[r2SCAN meta-GGA] ordered Hf₀.₅Ti₀.₅N (R3̄m): interband contribution to ε2 at 3 eV = 2.2, interband contribution to ε2 at 5 eV = 4.3
[r2SCAN meta-GGA] NbNi₄Ge₂ (P4₂/mnm): interband contribution to ε2 at 0.5 eV = 92, interband contribution to ε2 at 0.75 eV = 55, interband contribution to ε2 at 1 eV = 54, interband contribution to ε2 at 1.25 eV = 34, interband contribution to ε2 at 1.5 eV = 23, interband contribution to ε2 at 2 eV = 18
[r2SCAN meta-GGA] Ba₃Zn₉In₂ (Immm): interband contribution to ε2 at 3 eV = 10, interband contribution to ε2 at 5 eV = 3.6
[r2SCAN meta-GGA] Y3Pt2Au (Cmmm): interband contribution to ε2 at 0.5 eV = 36, interband contribution to ε2 at 0.75 eV = 13, interband contribution to ε2 at 1 eV = 8.4, interband contribution to ε2 at 1.25 eV = 7.2, interband contribution to ε2 at 1.5 eV = 5.6, interband contribution to ε2 at 2 eV = 7.6
[r2SCAN meta-GGA] WMo₆ (I4/mmm): interband contribution to ε2 at 3 eV = 25, interband contribution to ε2 at 5 eV = 23
[r2SCAN meta-GGA] Sc3MgZn4 (I4/mmm): interband contribution to ε2 at 0.5 eV = 107, interband contribution to ε2 at 0.75 eV = 41, interband contribution to ε2 at 1 eV = 29, interband contribution to ε2 at 1.25 eV = 18, interband contribution to ε2 at 1.5 eV = 14, interband contribution to ε2 at 2 eV = 15
[r2SCAN meta-GGA] La₄Ir₂Sn (Cmcm): interband contribution to ε2 at 0.5 eV = 46, interband contribution to ε2 at 0.75 eV = 22, interband contribution to ε2 at 1 eV = 27, interband contribution to ε2 at 1.25 eV = 25, interband contribution to ε2 at 1.5 eV = 25, interband contribution to ε2 at 2 eV = 16
[r2SCAN meta-GGA] Ca2Ni3GaSi4 (P-4m2): interband contribution to ε2 at 0.5 eV = 69, interband contribution to ε2 at 0.75 eV = 34, interband contribution to ε2 at 1 eV = 24, interband contribution to ε2 at 1.25 eV = 21, interband contribution to ε2 at 1.5 eV = 14, interband contribution to ε2 at 2 eV = 10
[r2SCAN meta-GGA] YNbSi (P4/nmm): interband contribution to ε2 at 0.5 eV = 23, interband contribution to ε2 at 0.75 eV = 19, interband contribution to ε2 at 1 eV = 16, interband contribution to ε2 at 1.25 eV = 18, interband contribution to ε2 at 1.5 eV = 20, interband contribution to ε2 at 2 eV = 19
[r2SCAN meta-GGA] Y₂MgPd₂ (P4/mbm): interband contribution to ε2 at 3 eV = 11, interband contribution to ε2 at 5 eV = 4.7
[r2SCAN meta-GGA] YPt₄In₄ (P6₃/mmc): interband contribution to ε2 at 0.5 eV = 54, interband contribution to ε2 at 0.75 eV = 36, interband contribution to ε2 at 1 eV = 26, interband contribution to ε2 at 1.25 eV = 17, interband contribution to ε2 at 1.5 eV = 18, interband contribution to ε2 at 2 eV = 16
[r2SCAN meta-GGA] RuAsO₄ (I4₁md): interband contribution to ε2 at 3 eV = 4.9, interband contribution to ε2 at 5 eV = 2.9
[r2SCAN meta-GGA] ScFeCoB₂ (I4̄m2): interband contribution to ε2 at 3 eV = 14, interband contribution to ε2 at 5 eV = 7.2
[r2SCAN meta-GGA] Ta₄CrRu₃ (P4/mmm): interband contribution to ε2 at 0.5 eV = 67, interband contribution to ε2 at 0.75 eV = 40, interband contribution to ε2 at 1 eV = 28, interband contribution to ε2 at 1.25 eV = 28, interband contribution to ε2 at 1.5 eV = 28, interband contribution to ε2 at 2 eV = 26
[r2SCAN meta-GGA] ScCoIn (Cmcm): interband contribution to ε2 at 3 eV = 16, interband contribution to ε2 at 5 eV = 10
[r2SCAN meta-GGA] YPd₂Sb₂ (P4/nmm): interband contribution to ε2 at 3 eV = 10, interband contribution to ε2 at 5 eV = 7.9